When AlFeBi₂O₆ in R3 (+2% biaxial strain in the (0001) plane, other dimensions held) is calculated with PBEsol (remark: not the ground state), the average nearest-neighbor distance ⟨d_NN⟩ is 2.010 Å, the min. Bi–1NN distance is 2.279 Å and the longest Bi bond length in the first coordination shell is 2.531 Å. When a two-dimensional crystal of MoReSe₄ is calculated with r²SCAN, the average nearest-neighbor distance ⟨d_NN⟩ is 2.510 Å, the out-of-plane distance between the outermost atoms is 3.507 Å, the unit-cell edge length a is 3.262 Å, the unit-cell parameter b is 5.796 Å and the average Re-site bond length (6 nearest neighbors) is 2.518 Å. We ran PBE+D3(BJ) on SbVSe₄ in P6̄m2 (on the lattice of SbVS4) and found that its average nearest-neighbor distance ⟨d_NN⟩ is 2.600 Å and its average Se-site bond length (3 nearest neighbors) is 2.600 Å. We ran PBEsol on a two-dimensional crystal of MoNbTe₄ (+2% biaxial strain in its plane) and found that its average nearest-neighbor distance ⟨d_NN⟩ is 2.731 Å, its out-of-plane distance between the outermost atoms is 3.749 Å, its min. Nb–1NN distance is 2.772 Å and its longest Nb bond length in the first coordination shell is 2.796 Å. When YGaAs₂ in P3m1 (on the lattice of GaYSb2) is calculated with PBE, the average nearest-neighbor distance ⟨d_NN⟩ is 2.795 Å and the average As-site bond length (4 nearest neighbors) is 2.868 Å. We ran PBE on B2 ZnAu (+1.5% shear strain between [001] and [110]) and found that its average nearest-neighbor distance ⟨d_NN⟩ is 2.741 Å, its min. Au–1NN distance is 2.741 Å and its longest Au bond length in the first coordination shell is 2.780 Å. When VMo₃S₇Se in P3m1 (-1.5% biaxial strain in the (0001) plane, other dimensions held) is calculated with rev-vdW-DF2, the average nearest-neighbor distance ⟨d_NN⟩ is 2.395 Å, the min. Se–1NN distance is 2.518 Å and the longest Se bond length in the first coordination shell is 2.518 Å. We ran PBEsol on SrBa2F6 in P-3m1 (+1.12% shear strain between [0001] and [11-20]) and found that its average nearest-neighbor distance ⟨d_NN⟩ is 2.557 Å, its min. F–1NN distance is 2.464 Å and its longest F bond length in the first coordination shell is 3.091 Å.